{"formula": "rhombohedral titanium hafnium carbide Ti2Hf5C7", "sg": "R3m", "xc": "DFT-PBEsol", "remark": "doubtful", "static dielectric constant": 27.4}
{"formula": "MgTiZn", "sg": "P4/nmm", "case": "on the lattice of MgHfZn", "xc": "DFT-PBEsol", "lowest optical phonon at the zone centre (negative if imaginary) [cm⁻¹]": 91.07}
{"formula": "tetragonal potassium niobate", "case": "+2% uniaxial strain along [001]", "observed": "unstrained KNbO3 (Amm2): static permittivity 700 (293 K, approximate value)", "xc": "DFT (LDA)", "static dielectric constant": 357.2}
{"formula": "tetragonal ordered CdCuAs0.75P0.25", "sg": "I4mm", "case": "on the lattice of Mg4Cu4As3P", "xc": "DFT-PBEsol", "density of states within about 0.4 eV of the Fermi level [states/eV per atom]": 0.259}
{"formula": "tetragonal YZrPt intermetallic", "sg": "P4/nmm", "xc": "hybrid DFT (HSE06)", "calculated band gap [eV]": 0.00}
{"formula": "ScIn2S4Br", "sg": "C2/m", "xc": "hybrid DFT (HSE06)", "calculated band gap [eV]": 1.18}
{"formula": "tetragonal yttrium niobium sulfide YNbS4", "sg": "I41/a", "xc": "TM", "remark": "doubtful", "hole mass (harmonic mean over directions) [m_e]": 0.982}
{"formula": "orthorhombic ordered Ge0.5Si0.5O2", "sg": "Cmmm", "case": "+1% biaxial strain in the (001) plane", "xc": "PET-MAD-S 1.6 (machine-learned potential)", "mean lattice thermal conductivity at 300 K [W/(m K)]": 44.02, "mean lattice thermal conductivity at 300 K with a single isotope of each element [W/(m K)]": 45.77}
{"formula": "triclinic AlGaO3SZn", "sg": "P1", "xc": "SevenNet-0 (machine-learned potential)", "volume [Å³/atom]": 14.8}
{"formula": "tetragonal TiCoAgCu intermetallic", "sg": "P4mm", "case": "at 6 GPa", "xc": "OFR2", "density of states within about 0.2 eV of the Fermi level [states/eV per atom]": 0.897, "mean Fermi velocity [10⁵ m/s]": 2.155}
{"formula": "hexagonal GeMo6Si2", "sg": "P-62m", "xc": "DFT (LDA)", "density of states within about 0.2 eV of the Fermi level [states/eV per atom]": 0.588}
{"formula": "tetragonal calcium nickel aluminum silicide CaNiAlSi2", "sg": "I-4m2", "case": "on the lattice of CaPdAlSi2", "xc": "hybrid DFT (HSE06)", "calculated band gap [eV]": 0.00}